DFT results

Calculations on Ca on Hf's site next to N on O's site in monoclinic HfO2 (P21/c) (charge +2, spin 1/2, on the O site with 3 Hf at a mean 2.08 Å, about C1 symmetry, nucleus: O with 1 N at 1.36 Å, 2 Hf at 2.12 to 2.40 Å and 1 Ca at 2.29 Å, 1.36 Å from the atom with the most spin) with HSE06 yield a principal ¹⁷O hyperfine value (smallest in size) of 7.60 MHz, a principal ¹⁷O hyperfine value (middle in size) of 10.4 MHz, a principal ¹⁷O hyperfine value (largest in size) of -59.2 MHz and a core-polarization part of the isotropic ¹⁷O hyperfine coupling of 16.6 MHz.